Computed values

| Crystal | Space group | Functional | Result |
|---|---|---|---|
| Sc4TiCo5 | P4/mmm | r2SCAN meta-GGA | ΔEf -0.3 eV per atom |
| ZrSi2O6 | C2/c | DD-RSH-CAM with spin-orbit coupling | computed DD-RSH-CAM minimum direct gap minus fundamental gap 0.11 eV |